Calculated properties

* WVGeSi3(010) slab (Amm2, No. 38), d_slab = 9.0 Å: r2SCAN (remark: doubtful: it includes the strain energy of another functional's geometry) surface energy γ 2.1 J m-2
* ordered Hf0.5Ti1.5Pd(110) slab (P4mm, No. 99), d_slab = 8.8 Å: TM (remark: doubtful: it includes the strain energy of another functional's geometry) surface energy γ 2.3 J m-2